[r2SCAN+rVV10] amorphous TiSi2O6, one H2O molecule, at one cell's bottleneck, in a ring of 4 Ti, 5 Si and 9 O atoms, centred 1.92 Å from the nearest atom of the undisturbed glass, closest contact H to O 2.21 Å, at the transition state (remark: a learned potential made the glass; a lower path may be missing): harmonic wavenumber of the guest with the glass held still (7th highest mode) = 300 cm-1, harmonic wavenumber of the guest with the glass held still (8th highest mode) = 200 cm-1